Calculated properties

Within G0W0@ωB97X-D3(BJ)//ωB97X-D3(BJ), gaseous CH3CCl3 (name: 1,1,1-trichloroethane) (remark: not checked against measurements) is found to have an ionization energy of occupied level 8, counted from the highest, degenerate levels grouped of 24.2 eV, an ionization energy of occupied level 9, counted from the highest, degenerate levels grouped of 25.4 eV and an ionization energy of occupied level 10, counted from the highest, degenerate levels grouped of 29.1 eV.

the reaction N2H4* → 2 NH2* on Rh(111) precovered with 1.3 hfac per nm² (1.57 nm² cell, hfac: hexafluoroacetylacetonate) was studied in harmonic transition-state theory on optB88-vdW//rev-vdW-DF2 (remark: the same calculation in rev-vdW-DF2 missed its lab check on clean surfaces' barriers), where its lg(k$_{fwd}$/s⁻¹) at 200 °C equals 9.0, its lg(k$_{fwd}$/s⁻¹) at 300 °C equals 9.9, its lg(k$_{fwd}$/s⁻¹) at 400 °C equals 10.5 and its log10(k$_{rev}$/s⁻¹) at 300 °C, per site at unit coverages equals -0.8.

The etch step (*Si)2SiCl2 + HCl(g) → (*Si)SiCl3 + *SiH (HCl breaking the Si-Si back bond; once the site has reacted with 1 HCl) on Si0.5Ge0.5(100)-(2×1), with one Cl on each dimer atom (at the Si that starts bonded to Cl at 2.06, Cl at 2.07, Si at 2.36 and Si at 2.38 Å, whose 2.38 Å bond breaks, 1.22 nm² cell) was studied in HSE06-D3(BJ)//r2SCAN+rVV10 with a ωB97M-V cluster correction (remark: not checked against measurements; includes the strain of a crowded layer; one random arrangement of the alloy), where its E$_{ads}$ of the reactant (negative if bound) equals -0.17 eV.

the gas-phase reaction LaCp2Et → LaCp2 + Et was studied in a collision-limit estimate on ωB97M(2)//PBE0-D3(BJ) (remark: not checked against measurements), where its log10 of an upper bound on the high-pressure rate constant in s⁻¹ at 200 °C equals -9.1, its log10 of an upper bound on the high-pressure rate constant in s⁻¹ at 300 °C equals -4.2 and its log10 of an upper bound on the high-pressure rate constant in s⁻¹ at 400 °C equals -0.7.

the reaction HCl* → Cl* + H* on Si-terminated PtSi(011) (axes b < a < c) precovered with 7.6 Pt per nm² (1.58 nm² cell) was studied in rev-vdW-DF2 (remark: not checked against measurements; an adsorbed state may be short-lived; the surface itself rearranges; the layer rearranges into a lower form than its reference; the layer has a lower arrangement that the search missed), where its surface reaction energy ΔE, each adsorbate in its own cell equals -1.46 eV.

Within DFT-PBEsol, a single adatom of W at a step of type A (square microfacet) on Hf(0001) (remark: the adatom is metastable, as it's lower once it enters or rearranges the surface) is found to have a nearest-neighbor Hf distance at the step foot of 2.60 angstrom and an unsigned Hirshfeld atomic spin moment at the foot of the step of 0.00 μB.

Within r2SCAN+rVV10, polar orthorhombic (Pca21) Hf0.75Zr0.25O2 with Ge on 3.12% of the cation sites (stress-free, one quasi-random Hf23Zr8GeO64 cell, single domain, axis 1 the long one and 3 along the polarization as counted from fluorite) is found to have a frozen-ion piezoelectric stress coefficient e33 of 0.61 C/m2, an internal-strain part of the piezoelectric stress constant e33 of -2.17 C/m2 and an elastic constant C33 without internal-strain relaxation of 450 GPa.

Within ωB97M-V/SMD//B3LYP-D4, the aqueous cleavage of the Ti-N bond of Ti(OOH)(OH)2-NHTi(OH)3 (a cluster model of titanium nitride in peroxide) by HF2⁻ (3 addl. explicit H2O, 1 M etchant, alt. path (not lowest found), ligand association at the metal first) (remark: this method missed its lab check; the metal has fewer neighbors than in many solids, so may react far more easily than its film; the metal may hold too few waters; ωB97M-V's barriers on metals are below measured ones; forms with a further bridge, which can be much lower, were left out) is found to have a Gibbs free energy barrier at 25 °C (largest rise from the reactants or any preceding minimum) of 30.4 kJ/mol.

OH⁻-mediated Si–O bond scission in aqueous Si(OH)$_{3}$-OTi(OH)$_{3}$ (a molecular model of titanium silicate) (3 additional explicit water molecules, 1 M etchant, associative mechanism) was studied in PBE0-D3(BJ)/SMD//B3LYP-D4 (remark: this method missed its lab check; the change with temperature is unreliable; the metal has fewer neighbors than in many solids, so may react far more easily than its film; the metal may hold too few waters; forms with a further bridge, which can be much lower, were left out), where its lg(k/s⁻¹) per bond from Eyring theory at 80 °C and c(etchant) = 1 mol/L equals 2.4.

gaseous CoHBr(CO)2(NO) was studied in PBE0-D3(BJ)//ωB97X-D3(BJ) (remark: spin-contaminated), where its singlet–triplet energy difference (triplet minus singlet) equals 43.5 kJ/mol.

Within r2SCAN+rVV10, an α-In$_{2}$Se$_{3}$-type In$_{2}$SeTe$_{2}$ monolayer ordered Te-In-Se-In-Te upward (in a form with sixfold metals and the middle anion centred (AbCaB), on its own relaxed lattice) (remark: not checked against measurements) is found to have an energy relative to the polar phase of 275.89 meV per 5-atom cell.

Within r2SCAN+rVV10, Si(111) terminated with 1 ML F (one per top Si atom) and carrying an extra 10.4 F/nm² (1.15 nm² supercell) (remark: a rebuilt layer, which a real surface needn't reach) is found to have a broken back-bond count per simulation cell of 14.

Within r2SCAN+rVV10, wurtzite-structure Al$_{0.75}$Sc$_{0.25}$N containing 4.17 at.% calcium and 4.17 at.% silicon relative to total cations (fully relaxed, one Al$_{32}$Sc$_{12}$Si$_{2}$Ca$_{2}$N$_{48}$ SQS, uniform switching through the layered hexagonal (P6_3/mmc) structure) (remark: this method missed its lab check; real films switch at far lower fields) is found to have an ideal coercive field from the steepest point of the switching energy profile, forward of 19.5 MV/cm and an E$_{c}$,int from the path's maximum slope, backward direction of 17.2 MV/cm.

Within DFT-HSE06, an interstitial N atom next to a Ti-for-Hf substitution in monoclinic HfO$_{2}$ (total magnetization (μB): 1 for q = +2, 0 for q = +1) is found to have a (+2/+1) thermodynamic transition level above the valence band edge of 1.91 eV and a (+2/+1) thermodynamic transition level below the conduction band edge of 3.81 eV.

Within rev-vdW-DF2, the reaction Ir(acac)2* + H* → Ir(acac)* + Hacac* on Ir(100) (Hacac: acetylacetone (enol), acac: acetylacetonate) (remark: the saddle is only one stage's, and another may be higher; the barrier may be far too high, as the path may not begin at the reactant's lowest pose; DFT didn't follow the whole path; the saddle is mainly another motion than the bond's breaking) is found to have an Ir-O bond length in the transition state (breaking bond) of 2.07 angstrom, a forming O-H bond distance at the TS of 0.99 angstrom, a magnitude of the imaginary vibrational wavenumber at the saddle point, slab kept rigid of 10 cm-1, a Bader charge on the adsorbate in the transition state (net) of 0.01 e and a zero-point energy correction to the forward activation energy of 0.17 eV.

Within RPBE ΔSCF on r2SCAN+rVV10 geometries, a C atom (bonded to H, 2 C and Pt, and to W of the surface) of intact adsorbed Pt(MeCp)Me3 on bare W(110) surface (adsorbed at a surface density of 0.88 × 10¹⁴ per cm²) (remark: its lab check passed, but had no case like this; partly dissociated, with a bond stretched by over 18%; at best metastable, as a reacted form is lower) is found to have a C 1s binding energy (referenced to the Fermi level, calibrated to one measured line) of 284.19 eV.

Within harmonic transition-state theory on r2SCAN+rVV10//rev-vdW-DF2, the reaction TiCpCl3* → TiCl3* + (Cp)* on Si-terminated C54-TiSi2(111) precovered with 3.7 N(CH3)2 per nm² (1.36 nm² cell) (remark: the same calculation in rev-vdW-DF2 missed its lab check on clean surfaces' barriers; the surface itself rearranges; the layer rearranges into a higher form than its reference, and a lower one may exist; a lower path may have been missed; only an estimate, as no saddle converged; may be too fast, as any rise to the separated fragments isn't counted) is found to have a lg(k$_{fwd}$/s⁻¹) at 200 °C of -24.4, a lg(k$_{fwd}$/s⁻¹) at 300 °C of -17.9, a lg(k$_{fwd}$/s⁻¹) at 400 °C of -13.3 and a log10 of the reactive sticking probability at 300 °C, assuming no blocking by the layer of -28.8.

An interstitial Ag atom in luzonite Ga$_{0.75}$Al$_{0.25}$As in P$\bar{4}$3m (chemically ordered alloy, elemental reservoirs (Δμ$_{i}$ = 0 for all species)) was studied in DFT-HSE06 (remark: a lower state may be missing; the guest may have taken a host atom's site; not checked against measurements), where its formation energy at the VBM for charge state -1 equals 4.22 eV.

Be-substituted Pbca HfO$_{2}$ (antipolar orthorhombic), Be/(all cations) = 3.12%, compensating O vacancy site fraction = 1.56% (ε$_{xx}$ = ε$_{yy}$ = 0% referred to the polar phase's (001) plane, this phase's own lowest-energy orientation, one SQS realization, Hf$_{31}$BeO$_{63}$) was studied in DFT-r2SCAN (remark: not checked against measurements), where its relative energy (polar Pca2_1 film = 0) equals -6.7 meV per formula unit.

initially bare α-quartz SiO2(0001), closed by siloxane bridges, after replacing 7.0 O per nm² by S (1.44 nm² supercell) was studied in r2SCAN+rVV10 (remark: from a provisional projection), where its ICOHP(S-Si), mean for added S bonded to 2 Si equals -6.97 eV and its avg. S-Si bond order from ICOBI, added S on 2 Si equals 0.90.

solid BeCl2 (framework structure, space group I41/acd, 16 formula units per primitive cell) was studied in PBE0-D4//rev-vdW-DF2 (remark: the same calculation in rev-vdW-DF2 missed its lab check on differences between like compounds; melting and decomposition are ignored), where its log10 VP (Pa, 25 °C) equals -10.2, its log10 VP (Pa, 250 °C) equals 0.3, its log10 VP (Pa, 300 °C) equals 1.6, its log10 VP (Pa, 350 °C) equals 2.7 and its sublimation temperature T$_{sub}$ at a vapour pressure of 1 mmHg equals 597 K.

Within CCSD(T) with measured sublimation enthalpies, the reaction 1/2 Al(C2H5)3(g) + 1/2 [Cu(Me-amd)]2(g) → Cu(s) + 1/2 Al(Me-amd)(C2H5)2(g) + 1/2 HMe-amd(g) + 1/2 C2H4(g) (HMe-amd: N,N'-dimethylacetamidine, Me-amd: N,N'-dimethylacetamidinate) is found to have a ΔH(298 K) of reaction of -0.55 eV.

Within transition-state theory with Eckart tunneling on r2SCAN-D4//ωB97X-D3(BJ), the reaction of Si(CH$_{3}$)$_{4}$ with CH$_{3}$SH to form Si(CH$_{3}$)$_{3}$(SCH$_{3}$) and CH$_{4}$ in the gas phase (remark: the same calculation in ωB97M-V missed its lab check on rates) is found to have a log₁₀[k$_{∞}$(100 °C)/(cm³ molec⁻¹ s⁻¹)] of -42.8, a log₁₀[k$_{∞}$(200 °C)/(cm³ molec⁻¹ s⁻¹)] of -36.7, a log₁₀[k$_{∞}$(300 °C)/(cm³ molec⁻¹ s⁻¹)] of -32.7 and a log₁₀[k$_{∞}$(400 °C)/(cm³ molec⁻¹ s⁻¹)] of -29.9.

Within LAK with a full core hole on r2SCAN geometries, an O atom (neighbours Ga at 1.83 Å (which has 4 O), Zn at 1.93 Å (4 O), Zn at 1.93 Å (4 O)) in amorphous multicomponent oxide with In, Ga and Zn cations in a mole ratio of 1:3:6 (quenched, defect-free, sample ID 7, 1 eV broadening applied, energy calibrant: measured ZnO peak) (remark: not checked against measurements; a learned potential made the glass) is found to have a X-ray absorption cross-section σ at O K-edge peak 1 of 2 of 0.87 Mb and an absolute height of the 2nd of 2 peaks in the oxygen K-edge absorption spectrum of 1.10 Mb.